Calculated properties

K2LiGaF6 (Fm-3m), Si on Ga's site | HSE06 (remark: further charges may be stable) | transition level ε(+/0) measured from the VBM 8.26 eV | transition level ε(+/0) measured down from the CBM 0.76 eV
trigonal B2BiFO4 (P32, no. 145), N atom occupying an O lattice site, site 3a at 0.15 0.35 0.6 | HSE06 | transition level ε(+/0) measured from the VBM 0.61 eV | transition level ε(+/0) measured down from the CBM 5.34 eV | transition level ε(0/-) measured from the VBM 1.95 eV | transition level ε(0/-) measured down from the CBM 4.00 eV
rock-salt SrO (Fm-3m), F on O's site | HSE06 | transition level ε(+/0) measured from the VBM 4.77 eV | transition level ε(+/0) measured down from the CBM 0.02 eV
orthorhombic BNa2O5U(110) surface (Cmcm, no. 63), top layer O, then O | r²SCAN+U | on-site magnetic moment μ of the outermost U atoms 0.76 μB
orthorhombic bismuth metasilicate (Bi2SiO5) (Cmc21, no. 36), interstitial O | r²SCAN with HSE06 band edges (remark: further charges may be stable) | number of unpaired electrons in the +3 charge state 1 | number of unpaired electrons in the +2 charge state 0.00 | number of unpaired electrons in the 0 charge state 0.00 | number of unpaired electrons in the -1 charge state 1 | number of unpaired electrons in the -2 charge state 0.00
tetragonal AsKLi2Se4 (I-42m, no. 121), K vacancy | r²SCAN+rVV10 with HSE06 band edges (remark: further charges may be stable) | ZPL of the conduction-band-to-defect transition (initial charge state 0) 1.13 eV | Franck–Condon shift for electron capture at charge 0 0.57 eV | mean phonon energy Eph for capture of an electron by the 0 charge state 23 meV | lower limit of the Huang-Rhys parameter for electron capture at q = 0 25.0 | classical activation energy for non-radiative electron capture by a centre of charge 0 0.14 eV | peak photon energy emitted if electron capture by the 0 charge state is radiative 0.57 eV
WRu3 (P-6m2), dilute Si solute | r²SCAN (remark: it replaces W) | enthalpy of dissolution per solute atom at saturation 0.41 eV | ΔV on adding the solute -3.5 Å³ per solute atom
tetragonal CeCo2Si2(103) surface (I4/mmm, no. 139), top layer Co, then Si | r²SCAN | γ_surf 1.61 J/m²
tetragonal Be2K2Na4O5 (P42/mnm, no. 136), Li atom occupying a Be lattice site | r²SCAN with HSE06 band edges (remark: further charges may be stable) | full width at half maximum of the emission band at 300 K for electron capture at charge 0 0.61 eV
BaHI3O9 (P21/c), F on O's site, site 4e at 0.34 0.7 0.74, in equilibrium with the phases into which the crystal would decompose | r²SCAN with HSE06 band edges | ΔHf (EF = E_VBM + Eg/2) 1.01 eV
InGaAlSb3 (Imm2), (001) surface, ending in half a plane of In over Sb and Al, from the bulk band edges | r²SCAN+rVV10 | VBM depth below vacuum 4.40 eV
orthorhombic C7H6NNaO3S2(012) surface (P212121, no. 19), top layer H, then H, H and NaHOS, from the bulk band edges | HSE06 | VBM depth below vacuum 6.25 eV